Task: estimate the r²SCAN+rVV10 result for Br2FeRbSe (#57).
Answer: net magnetic moment μ 0.0 Bohr magnetons per atom

Task: estimate the DFT-r2SCAN result for Cl2O3RbSeY (#2).
Answer: net magnetic moment μ 0.0 Bohr magnetons per atom

Task: estimate the DFT-r2SCAN result for AuCa2LiN2 (#136).
Answer: net magnetic moment μ 0.0 Bohr magnetons per atom

Task: estimate the DFT-r2SCAN result for F3K3O2Tc (#123).
Answer: net magnetic moment μ 0.0 Bohr magnetons per atom

Q: What does DFT-r2SCAN give for Au6Cu3Mg (#123)?
A: The net magnetic moment μ is 0.0 Bohr magnetons per atom.

Task: estimate the DFT-r2SCAN result for Li2HfO3 (Immm).
Answer: net magnetic moment μ 0.0 Bohr magnetons per atom

Task: estimate the r²SCAN+rVV10 result for CaFeK2O4 (#82).
Answer: net magnetic moment μ 0.0 Bohr magnetons per atom

Q: What does DFT-r2SCAN give for Cs2NaScF6 (P4/mmm)?
A: The net magnetic moment μ is 0.0 Bohr magnetons per atom.

Q: What does DFT-r2SCAN give for BaClCs3F4 (#140)?
A: The net magnetic moment μ is 0.0 Bohr magnetons per atom.

Task: estimate the r²SCAN+rVV10 result for Br6GePt (#148).
Answer: net magnetic moment μ 0.0 Bohr magnetons per atom

Task: estimate the DFT-r2SCAN result for Ti7Fe9Al2 (P-3m1) (remark: the magnetic order is undecided).
Answer: net magnetic moment μ 0.1 Bohr magnetons per atom

Q: What does DFT-r2SCAN give for CrVO4-type O4PTi?
A: The net magnetic moment μ is 0.0 Bohr magnetons per atom.